DFT results

* CaGe2O5 (P-1), start: r²SCAN: GW (G₀W₀@r2SCAN) theoretical electronic band gap 5.47 eV
* calcium tungsten oxide (C2/c): HSE06 hybrid DFT theoretical electronic band gap 4.93 eV